Calculated properties

We ran r2SCAN+SOC on a neutral Rh vacancy in ScRhAu2 [P4/mmm, no. 123] (32-atom supercell) and found that its density of electronic states g(E) within roughly 0.4 eV on either side of the Fermi level is 0.340 states/eV per atom.

We ran WC on orthorhombic MnAl6 and found that its density of electronic states g(E) within roughly 0.4 eV on either side of the Fermi level is 0.334 states/eV per atom.

When the (001) surface of Pt2Ni [I4/mmm] (16.5 Å film) is calculated with HSEsol (remark: doubtful), the WF is 5.8 eV.

We ran MACE-MPA-0 (machine-learned potential) on a (100) slab of NbMo4 [I4/m, no. 87] (film thickness 10.6 Å) and found that its γ_surf is 3.0 J/m^2.